crystal, system, functional, remark, result
monoclinic (P21/c) HfO2 with Ti on 37.5% of the cation sites, "stress-free, one quasi-random Hf20Ti12O64 cell", DFT (PBEsol), not checked against measurements, average ion-clamped dielectric constant ε∞ 5.82
"Cu (111), bare", "reaction [C3H6Cl2Si]H* + RuO4 → [C3H6Cl2Si]ORuO2(OH)* at a full inhibitor layer of trichloro(propyl)silane (bound by Si(nPr)Cl3 → SiC3H7Cl2* + Cl*; 2.0 per nm²), 1.48 nm² cell", rev-vdW-DF2//r2SCAN+rVV10, not checked against measurements; an unconfirmed saddle, ETS relative to the separated reactants 0.60 eV; activation barrier from the adsorbed state 1.13 eV
OH-terminated α-cristobalite SiO2(101) bearing 4.9 single Si–OH groups per square nanometer, "C atom (in C7H9Ru; bonded to H, 2 C and Ru; one of 4 alike) of the adsorbed product of the step O-H* + Ru(EtCp)(dmpd) → O-Ru(EtCp)* + Hdmpd (dmpd = 2,4-dimethylpentadienyl), coverage 0.61 per nm²", r2SCAN ΔSCF on r2SCAN+rVV10 geometries, not checked against measurements; the product may have lower forms, "core-level C 1s binding-energy shift (relative to C bonded to H, 2 C and Ru in gaseous Ru(EtCp)(dmpd), 1.42, 1.43 and 2.20 Å from its heavy neighbours) 0.53 eV; initial-state part of the C 1s shift (relative to C bonded to H, 2 C and Ru in gaseous Ru(EtCp)(dmpd), 1.42, 1.43 and 2.20 Å from its heavy neighbours) 0.78 eV; final-state (screening) part of the C 1s shift (relative to C bonded to H, 2 C and Ru in gaseous Ru(EtCp)(dmpd), 1.42, 1.43 and 2.20 Å from its heavy neighbours) -0.25 eV"
gas-phase abstraction Ir(EtCp)(chd) + H → Ir(cyclo[CH2CHCHCHCHCH])(EtCp) + H2, "chd: 1,3-cyclohexadiene", PBE0-D3(BJ)//ωB97X-D3(BJ), the same calculation in ωB97M-V missed its lab check on transition metals' reaction enthalpies, 298 K reaction enthalpy -54.0 kJ/mol
elementary step Si2Cl6* → 2SiCl3* on NiSi(111) (Ni/Si-terminated), -, harmonic transition-state theory on optB88-vdW//rev-vdW-DF2, "the same calculation in rev-vdW-DF2 missed its lab check on barriers; only an estimate, as no saddle converged", "decadic logarithm of the forward rate coefficient in s⁻¹ at 200 °C 4.3; decadic logarithm of the forward rate coefficient in s⁻¹ at 300 °C 5.8; decadic logarithm of the forward rate coefficient in s⁻¹ at 400 °C 6.7; log10(k_rev/s⁻¹) at 300 °C, per site at unit coverages -9.5; log10 of the reactive sticking coefficient at 300 °C -5.4"
O vacancy near the interface of SiO2 on Si0.5Ge0.5(001) at the in-plane lattice constant of Si, "0.7 Å into the amorphous SiO2 from interface 2, at a site bonded to 2 Si", HISS, one site in one model; the same calculation in HSE06 missed its lab check, U_eff (q = +1) -1.39 eV
free pair of neutral mercury and lead atoms, lowest electronic state found, scalar-relativistic r2SCAN, -, ε_HOMO(R = 0.45 Å) -4.51 eV; ε_HOMO(R = 0.5 Å) -3.47 eV; ε_HOMO(R = 0.6 Å) -2.98 eV; ε_HOMO(R = 0.7 Å) -3.76 eV; ε_HOMO(R = 0.8 Å) -4.55 eV; ε_HOMO(R = 0.9 Å) -5.93 eV
a-Al2O3/a-InGaZnO4 interface with a nearby oxygen vacancy, "1.6 Å into the amorphous InGaZnO4 from interface 2, total charge +1, reaction: H in the O vacancy → the vacancy + H on a nearby anion", r2SCAN + harmonic transition-state theory, one path at one site in one model; the products have a lower arrangement; only H's modes are counted; no tunnelling; not checked against measurements, deuterium kinetic isotope effect (kH/kD) for the backward reaction at 125 °C 5.0; deuterium kinetic isotope effect (kH/kD) for the backward reaction at 400 °C 2.7